crystal, space group, system, theory, remark, result
amorphous porous organosilicate (SiCOH) with a 2:3 molar ratio of methyl groups to silicon (Si27C18O45H54 structural model), -, "reaction Si-O + HBr → Si-Br + H-O of one molecule with one Si-O bond, at one 1.64 Å bond picked for a low transition state, with the attacked Si bonded to 3 O and 1 C, and the leaving O to 2 Si at an angle of 133° to the bond, with the molecule beside it, before it reacts", r²SCAN+rVV10, the glass is a bond-switching model, Bader charge of the attacked Si 3.15 e; Bader charge of the leaving O -1.63 e; Bader charge of the molecule's Br -0.25 e; Bader charge of the transferred H 0.23 e
wet-etch step in which aqueous NH2O⁻ breaks the Si-O bond of the SiO2 cluster model Si(OH)2F-OSi(OH)3, -, "3 further explicit waters, etchant at 1 mol/L, associative path", ωB97M-V/SMD//B3LYP-D4, this method missed its lab check; the change with temperature is unreliable, "Gibbs energy barrier at 80 °C (largest rise from the reactants or any minimum reached first) 54.8 kJ/mol; log10 of the Eyring rate per bond in s⁻¹ (80 °C, 1 mol/L of etchant) 4.8"
single gas-phase pair of neutral Sb and Hg atoms, -, "lowest electronic state found, spin-unrestricted", scalar-relativistic MP2, unlike r2SCAN's, net number of unpaired spins (2.4 Å apart) 1
diamond cubic Si, Fd-3m, "interstitial Cu, with the pure elements as reservoirs", rev-vdW-DF2 with HSE06 band edges, a lower state may be missing; not checked against measurements, formation energy with Fermi level in mid gap 1.48 eV; most stable charge with Fermi level in mid gap 1 e
the aqueous cleavage of the Si-Cl bond of SiCl3-Cl by HF2⁻, -, "3 further explicit waters, etchant at 1 mol/L, associative path", ωB97M-V/SMD//B3LYP-D4, this method missed its lab check, "Gibbs energy of the reactant complex relative to the separated reactants (25 °C) 34.1 kJ/mol; Gibbs energy of the first transition state relative to the separated reactants (Si-F forms, 25 °C) 41.6 kJ/mol; Gibbs energy of the intermediate relative to the separated reactants (adduct, 25 °C) -24.1 kJ/mol; Gibbs energy of the second transition state relative to the separated reactants (Si-Cl breaks, 25 °C) -12.7 kJ/mol; Gibbs energy of the product complex relative to the separated reactants (25 °C) -81.3 kJ/mol"
one Zn atom on free-standing single-layer h-BN with a tetravacancy (one N and its three neighbours) where O replaces each of the 6 rim atoms, -, at the transition state for passing through, r²SCAN+rVV10, -, distance from the sheet's mid-plane 0.00 Å; Bader charge of Zn 0.14 e; Hirshfeld moment of Zn 0.00 μB; net spin moment 0 μB; shortest Zn-O distance 2.59 Å; shortest Zn-B distance 2.96 Å
4H-silicon carbide, #186, "O at an interstitial site neighboring a Ti dopant on a Si site, 4H polytype, charge -2, Cs symmetry", HSE06 at r²SCAN's lattice, -, mean distance from O to 3 Si neighbours (for the defect's O) 1.788 Å
LuB2C, #55, "r2SCAN structure, axes c < a < b", DFT-HSE06, -, ballistic conductance per area (across the (111) plane) 0.454 ×10¹⁵ S/m²
"aqueous conversion of [Sn(C6H5N3)(H2O)3]²⁺ (distorted seesaw, singlet, ligand bound by 1 ring N, protonated at ring N) to [Sn(C6H5N3)(H2O)4]²⁺ (square pyramidal, singlet, ligand bound by 1 ring N, protonated at ring N)", -, "balanced by liquid water; ligand, in any protonation state: benzotriazole", PBE0-D3(BJ)/SMD//B3LYP-D4 with no outer waters, not checked against measurements, standard Gibbs energy change at 25 °C 12.8 kJ/mol
AlH(CH3)2Cl on Al-terminated γ-TiAl(110), -, -, r²SCAN+rVV10//rev-vdW-DF2, "the same calculation in rev-vdW-DF2 missed its lab check; a bond is so stretched that an adsorbate may be little more than its pieces; some starts fell apart, so it may be short-lived; the slab's lower magnetic state isn't used", "formation energy (against Al(s), CH4(g), HCl(g) and H2(g)) -1.44 eV"
interstitial H in amorphous In-Ga-Zn oxide (In:Ga:Zn = 3:2:1), -, mean over 4 sites with 2 In + 1 Zn around the hydroxyl's O, DFT-HSE06, a learned potential made the glass; not checked against measurements, "lowest single-hop barrier (charge +1, the proton moves to another O) 0.67 eV"
aqueous equilibrium [PO3(OH)]²⁻ ⇌ [PO4]³⁻ + H⁺, -, -, ωB97M-V/SMD//B3LYP-D4 with no outer waters and a literature proton hydration energy, this method missed its lab check; the method's mean absolute error on like measurements is 4.1 log units, pKa at 25 °C 21.2; standard Gibbs energy of reaction at 25 °C 120.8 kJ/mol